Cs₂PdBi₂ (010) (No. 63), top layer Cs, then Cs and 2 Bi; r2SCAN+rVV10; E − E_VBM of occupied surface states: 0.12 eV; half the trace of the surface stress tensor (tensile positive): 0.3 N/m
orthorhombic-I zirconia (011), top layer Zr, then 2 O; r²SCAN; E − E_VBM of occupied surface states: 0.14 eV; half the trace of the surface stress tensor (tensile positive): 0.4 N/m